DFT results

Task: estimate the HSE06 result for rhombohedral CsAcTeSe (R3m, #160) (-1% strain applied along the [112̄0] axis).
Answer: calculated smallest direct gap 3.017 eV

In the lab, ZnGeAs2 (I-42d) shows a band gap of 1.15 eV (chalcopyrite, 300 K).
Task: estimate the evGW0@r2SCAN result for chalcopyrite ZnGeAs₂.
Answer: calculated smallest direct gap 1.156 eV

Q: What does PET-OMat-S+D3(BJ) (machine-learned potential) give for tetragonal Mg₂SnSiN₄ (I4̄2m, #121)?
A: The bulk modulus is 154 GPa.

Q: What does r²SCAN give for Mg2BeS3 (Cc)?
A: The formation energy is -1.48 eV/atom.

Task: estimate the WC+SOC result for LaYInGa (P4mm).
Answer: calculated band gap 0.00 eV

Task: estimate the optB86b-vdW result for tetragonal RuPt₂AuAl₂ (P4̄m2, #115).
Answer: formation energy -0.21 eV/atom

In experiments on SiC (3C, F-43m), the smallest direct gap is 6.0 eV (298 K).
Q: What does GW (G0W0 from r2SCAN) give for SiC (P42/mnm)?
A: The calculated smallest direct gap is 4.011 eV.

Q: What does HSE06 give for trigonal In₄Al₂N₃Sb₃ (P3m1, #156)?
A: The calculated band gap is 0.00 eV.

Q: What does r²SCAN give for rhombohedral ordered MgSe₀.₂₅Te₀.₇₅ (R3m, #160)?
A: The calculated band gap is 2.59 eV.

Task: estimate the HSE06 result for MgCd3S2Se2 (R3m).
Answer: volume 21.0 Å³/atom

Q: What does PBEsol give for LaGaSe2 (P21/m)?
A: The mean electron effective mass is 0.41 m_e.

Q: What does r2SCAN+D3(BJ) give for ZrSnPt3Se10 (P3m1)?
A: The density of states within about 0.4 eV of the Fermi level is 0.135 states/eV per atom.

Q: What does mBEEF give for hexagonal V₄MgC₂Sb (P6̄m2, #187) (remark: doubtful: it includes the strain energy of another functional's geometry)?
A: The formation energy is -0.28 eV/atom.

Task: estimate the PBEsol result for monoclinic Cs₃KAg₂As₂ (Pm, #6).
Answer: calculated band gap 0.96 eV

Task: estimate the SG4 result for orthorhombic ScIn₂S₄ (Imma, #74).
Answer: formation energy -0.94 eV/atom

Task: estimate the PBEsol result for tetragonal ZrTiAg (P4/mmm, #123) (at the lattice parameters of ZrTiCu).
Answer: density of states within about 0.2 eV of the Fermi level 0.580 states/eV per atom, Drude plasma energy (mean over directions) 3.375 eV, Drude plasma energy (in the basal plane) 3.360 eV, Drude plasma energy (along c) 3.405 eV, resistivity times mean free path, ρλ (mean over directions) 17.68 10⁻¹⁶ Ω m² and resistivity times mean free path, ρλ (in the basal plane) 17.55 10⁻¹⁶ Ω m²